{"formula": "rhombohedral MgNbN2", "sg": "R-3m", "xc": "DFT (PBEsol)", "computed energy gap [eV]": 0.00}
{"formula": "tetragonal In6ZnGeN8", "sg": "P-42m", "case": "at the lattice parameters of Sc6ZnGeN8", "xc": "r2SCAN meta-GGA", "mean nearest-neighbour (NN) spacing [Å]": 1.997, "average nearest-neighbor distance at the 4-coordinate In site [Å]": 2.122}
{"formula": "rhombohedral MgSe (magnesium selenide)", "sg": "R3m", "case": "uniaxial [1-100] strain of +1%", "xc": "HSE06 hybrid DFT", "computed energy gap [eV]": 3.60, "expt.": "unstrained MgSe (zinc blende, F-43m): band gap 4.05 eV (300 K)"}
{"formula": "orthorhombic Si3C", "sg": "Imm2", "case": "ε_biax = -4.5% in the (001) plane", "xc": "Tersoff (force field)", "remark": "without LO-TO splitting", "highest Γ-point phonon frequency [1/cm]": 1468}
{"formula": "β-PtO2", "sg": "Pnnm", "case": "-4.5% uniaxial strain along [001]", "xc": "PET-OMAD-S+D3(BJ) (machine-learned potential)", "remark": "without LO-TO splitting", "highest Γ-point phonon frequency [1/cm]": 708, "expt.": "unstrained PtO2 (α, P-3m1): highest zone-centre phonon 560 cm⁻¹ (Eg, highest of Raman-active modes only, Raman scattering)"}
{"formula": "monoclinic SbSeCl", "sg": "C2/m", "case": "+3% biaxial strain in (100), no Poisson relaxation", "xc": "PET-MAD-S 1.6+D3(BJ) (machine-learned potential)", "remark": "without LO-TO splitting", "highest Γ-point phonon frequency [1/cm]": 223}
{"formula": "orthorhombic CaZr2SeO8", "sg": "Cmmm", "xc": "r2SCAN meta-GGA", "lowest zone-centre optic mode frequency (negative when imaginary) [1/cm]": 92.41}
{"formula": "HfAg2", "sg": "P4/nmm", "xc": "DFT (PBEsol)", "Hill shear modulus [GPa]": 40.07, "aggregate Young's modulus Y (VRH) [GPa]": 108.1, "elastic constant C11 [GPa]": 165.1, "elastic constant C12 [GPa]": 83.02, "elastic constant C13 [GPa]": 111.5, "elastic constant C33 [GPa]": 133.3}
{"formula": "Y3Ru2Cu", "sg": "P4/mmm", "xc": "r2SCAN meta-GGA", "computed energy gap [eV]": 0.00}
{"formula": "tetragonal MgTiCu2", "sg": "P4/mmm", "xc": "DFT (PBEsol)", "lowest zone-centre optic mode frequency (negative when imaginary) [1/cm]": 141.3}
{"formula": "monoclinic SnHfSi2O8", "sg": "C2/m", "xc": "PET-OMAD-S (machine-learned potential)", "bulk modulus B [GPa]": 244}
{"formula": "orthorhombic TiGeO4", "sg": "Cmmm", "case": "uniaxial [001] strain of +1.5%", "xc": "BLYP", "volume per atom [Å³ per atom]": 10.8}
{"formula": "Nb3W2Mo", "sg": "Amm2", "xc": "r2SCAN meta-GGA", "intrinsic resistivity at 300 K [μΩ cm]": 5.9}
{"formula": "La2C2N4ClF", "sg": "Pm", "xc": "PET-MAD-S 1.6 (machine-learned potential)", "remark": "doubtful: the cell and its end members may not have kept one structure", "energy relative to the composition-weighted average of LaCN2F and LaCN2Cl in their P21/m forms [meV atom⁻¹]": 38.18}
{"formula": "rhombohedral CsK2InCl6", "sg": "R3", "case": "ε_biax = -1% in the (0001) plane", "xc": "r2SCAN meta-GGA", "lowest zone-centre optic mode frequency (negative when imaginary) [1/cm]": 37.86, "⟨ε∞⟩": 2.406, "directionally averaged long-wavelength refractive index": 1.551, "ne − no": -0.002}
{"formula": "orthorhombic V5Si", "sg": "Cmmm", "xc": "PET-OMat-S (machine-learned potential)", "volume per atom [Å³ per atom]": 13.2}